Computed values

## FrScS2 in P63/mmc
DFT-PBEsol results
ε(0): 15.9